{"compound": "a shorted capacitor of polar (Pca21) ZrO2 (001) between Mo(110) electrodes", "system": "8 cation planes thick, bcc Mo strained to fit the film, abrupt single-domain model, polarization counted from cubic fluorite, with 1/2 O removed and 1/2 N added for each outermost cation at its top interface, polarized toward the top interface, planes counted from the interface that the polarization points away from", "method": "r²SCAN+rVV10", "remark": "not checked against measurements", "DOS at the Fermi level in cation layer 7 [per eV per cation]": 0.026, "DOS at the Fermi level in cation layer 8 [per eV per cation]": 0.20}
{"compound": "(0001)-oriented wurtzite AlN between short-circuited (110)-oriented IrAl electrodes", "system": "8 cation planes thick, CsCl-type IrAl strained to fit the film, abrupt single-domain model, polarized from bottom to top, with one N vacancy in the outermost layer at the bottom interface, one per 83 Å², neutral cell, planes counted from the interface that the polarization points away from", "method": "r²SCAN+rVV10", "remark": "not checked against measurements; the electrode is strained by up to 5.8%; an electrode reconstructed", "DOS at the Fermi level in cation layer 7 [per eV per cation]": 0.0038, "DOS at the Fermi level in cation layer 8 [per eV per cation]": 0.014}
{"compound": "short-circuited metal-insulator-metal stack (metal: Pt(111), insulator: wurtzite AlN(0001))", "system": "8 cation planes thick, fcc Pt strained to fit the film, single domain, with 1/3 O added for each outermost cation at its top interface, polarized away from the top interface, planes counted from the interface that the polarization points away from", "method": "r²SCAN+rVV10", "remark": "not checked against measurements; an electrode reconstructed; an interface reacted", "DOS at the Fermi level in cation layer 7 [per eV per cation]": 0.0027, "DOS at the Fermi level in cation layer 8 [per eV per cation]": 0.0048}
{"compound": "a shorted capacitor of polar (Pca21) Hf0.5Zr0.5O2 (001) between O-ended IrO2(100) electrodes", "system": "8 cation planes thick, ordered alloy, rutile IrO2 strained to fit the film, abrupt single-domain model, polarization counted from cubic fluorite, with 1/2 O removed and 1/2 F added for each outermost cation at its top interface, polarized away from the top interface, planes counted from the interface that the polarization points away from", "method": "r²SCAN+rVV10", "remark": "not checked against measurements", "DOS at the Fermi level in cation layer 7 [per eV per cation]": 0.0028, "DOS at the Fermi level in cation layer 8 [per eV per cation]": 0.047}
{"compound": "short-circuited metal-insulator-metal stack (metal: Mo(110), insulator: wurtzite Al0.67Sc0.33N(0001))", "system": "8 cation planes thick, ordered alloy with zigzag chains of the rarer cation, bcc Mo strained to fit the film, abrupt single-domain model, with Ta in place of the metal of the electrode's first plane at its top interface, polarized away from the top interface, planes counted from the interface that the polarization points away from", "method": "r²SCAN+rVV10", "remark": "not checked against measurements", "DOS at the Fermi level in cation layer 7 [per eV per cation]": 0.012, "DOS at the Fermi level in cation layer 8 [per eV per cation]": 0.054}
{"compound": "short-circuited RuAl(110)/Hf0.5Zr0.5O2(001)/RuAl(110) capacitor with a ferroelectric Pca2_1 film", "system": "8 cation planes thick, ordered alloy, CsCl-type RuAl strained to fit the film, abrupt single-domain model, polarization counted from cubic fluorite, with 1/2 O removed for each outermost cation at its top interface, polarized away from the top interface, planes counted from the interface that the polarization points away from", "method": "r²SCAN+rVV10", "remark": "not checked against measurements", "DOS at the Fermi level in cation layer 7 [per eV per cation]": 0.0050, "DOS at the Fermi level in cation layer 8 [per eV per cation]": 0.095}
{"compound": "short-circuited SrRuO3(001)/wurtzite GaN(0001)/SrRuO3(001) capacitor with RuO2-terminated electrodes", "system": "8 cation planes thick, cubic perovskite SrRuO3 strained to fit the film, single domain, planes counted from the interface that the polarization points away from", "method": "r²SCAN+rVV10", "remark": "not checked against measurements; an electrode reconstructed; an interface reacted", "DOS at the Fermi level in cation layer 7 [per eV per cation]": 0.0053, "DOS at the Fermi level in cation layer 8 [per eV per cation]": 0.022}
{"compound": "a shorted capacitor of polar (Pca21) HfO2 (001) between Ru(0001) electrodes", "system": "8 cation planes thick, hcp Ru strained to fit the film, abrupt single-domain model, polarization counted from cubic fluorite, polarized from bottom to top, with one O moved from the film's outermost layer into the electrode at the bottom interface, one per 79 Å², neutral cell, planes counted from the interface that the polarization points away from", "method": "r²SCAN+rVV10", "remark": "not checked against measurements; the electrode is strained by up to 6.4%; the moved atom left the layer that it was put in", "DOS at the Fermi level in cation layer 7 [per eV per cation]": 0.0060, "DOS at the Fermi level in cation layer 8 [per eV per cation]": 0.14}
{"compound": "TiN/o-HfO2/TiN stack in short circuit ((001)-oriented Pca2_1 film, Ti-terminated (111) electrodes)", "system": "8 cation planes thick, rock-salt TiN strained to fit the film, abrupt single-domain model, polarization counted from cubic fluorite, with 1/2 O removed and 1/2 N added for each outermost cation at its top interface, polarized away from the top interface, planes counted from the interface that the polarization points away from", "method": "r²SCAN+rVV10", "remark": "not checked against measurements", "DOS at the Fermi level in cation layer 7 [per eV per cation]": 0.017, "DOS at the Fermi level in cation layer 8 [per eV per cation]": 0.30}
{"compound": "metal-ferroelectric-metal stack of (001)-oriented P4mm BaTiO3 and Cr(001) electrodes at zero bias", "system": "16 cation planes thick, ending in TiO2 below and BaO above, bcc Cr strained to fit the film, abrupt single-domain model, polarized away from the top interface, reached by spontaneous reversal from the opposite polarity, planes counted from the interface that the polarization points away from", "method": "r²SCAN+rVV10", "remark": "not checked against measurements", "DOS at the Fermi level in cation layer 7 [per eV per cation]": 0.0037, "DOS at the Fermi level in cation layer 8 [per eV per cation]": 0.23, "DOS at the Fermi level in cation layer 9 [per eV per cation]": 0.0026, "DOS at the Fermi level in cation layer 10 [per eV per cation]": 0.18, "DOS at the Fermi level in cation layer 11 [per eV per cation]": 0.0022, "DOS at the Fermi level in cation layer 12 [per eV per cation]": 0.17}